- wurtzite GaN with Li on 8.33% of the cation sites and Nb on 8.33% of the cation sites, stress-free, one quasi-random Ga40Li4Nb4N48 cell, uniform polarization reversal through the layered hexagonal structure: PBEsol (remark: the same calculation in r2SCAN+rVV10 missed its lab check; real films switch at far lower fields) E_c,int from the path's maximum slope, forward direction 24.5 MV/cm, backward intrinsic coercive field (maximum-slope estimate from the switching path) 24.3 MV/cm
- reaction Ir(EtCp)(cod)(g) → Ir(s) + 39/4 C(s) + 21/4 CH4(g), cod: 1,5-cyclooctadiene: r²SCAN+rVV10//rev-vdW-DF2 (remark: this method missed its lab check, putting depositions too far uphill) reaction energy (electronic) -5.97 eV, Gibbs free energy of reaction at 200 °C and 1 bar partial pressure of each gas -9.03 eV, Gibbs free energy of reaction at 300 °C and 1 bar partial pressure of each gas -9.59 eV, Gibbs free energy of reaction at 400 °C and 1 bar partial pressure of each gas -10.14 eV
- P42/nmc-phase HfO2 whose cation sites are 3.12% Ba and whose O sites are 1.56% vacant, the vacancies compensating the dopant, +2% biaxial strain relative to the polar phase's (001) plane, lowest-energy orientation for this phase, one Hf31BaO63 SQS cell: r²SCAN+rVV10 (remark: the tetragonal cell is distorted, and is tetragonal only on average) mean Born dynamical charge of Ba 2.82 e, mean Born dynamical charge of Hf 5.19 e, mean Born dynamical charge of O -2.60 e
- V_O with 2 added F near the a-HfO2/a-InGa3Zn2O8 interface, at a depth of 0.7 Å in amorphous InGa3Zn2O8 from interface 1: HSE06 (remark: one site in one model) net spin polarization N↑ − N↓ in charge state 0 0.00 μ_B